Calculated properties

AM05 predicts that ordered CuFeCoSn1.5Ge0.5 (space group Pmm2) has a density of states within about 0.4 eV of the Fermi level of 0.819 states/eV per atom, a spin polarisation near the Fermi level of -19.07 % and a largest spin moment on one atom of 1.421 μB. HISS gives Fe3 Ga1 Ni4 (space group Fmmm) a density of states within about 0.4 eV of the Fermi level of 0.309 states/eV per atom, a spin polarisation near the Fermi level of -31.81 % and a largest spin moment on one atom of 3.277 μB.